Calculated properties

Q: What does r2SCAN+rVV10 give for a free-standing (100) film of 6 cation layers cut from rutile (P42/mnm) TiO2 (2×2 cell, with 1 × (O replaced by 2 F) on each face per 54 Å² cell) (remark: not checked against measurements)?
A: The surface stress fxx (x along the 5.90 Å cell edge, tensile > 0) is 1.26 N/m, the surface stress σs perpendicular to the 5.90 Å cell vector (negative if compressive) is -0.21 N/m and the shear surface stress along the 5.90 Å cell edge (absolute value) is 0.01 N/m.